Calculated properties

| compound | symmetry | system | method | remark | result |
|---|---|---|---|---|---|
| B2 CoAl | Pm$\bar{3}$m | (110) surface, slab thickness = 8.0 Å | PBE | doubtful: it includes the strain energy of another functional's geometry | surface energy γ 2.2 J/m² |
| zeta′-Au$_{5}$Sn | - | In incorporated on the Sn sublattice, 1-in-4 replacement | MACE-MPA-0 (machine-learned potential) | - | ΔE$_{sub}$ -0.3 eV |
| D023 ZrAl$_{3}$ | I4/mmm | Hf incorporated on the Zr sublattice, 25% Hf substitution | r2SCAN | - | unit-cell parameter a 3.993 angstrom; c 17.16 angstrom; mean dopant–neighbour distance over the 12 closest atoms 2.890 angstrom; relative variation of the volume per atom -0.533 % |
| CdSnP2 | R3m | (11-20) surface, 8.5 Å film | PBEsol+D3(BJ) | - | valence band maximum below the vacuum level 5.2 eV |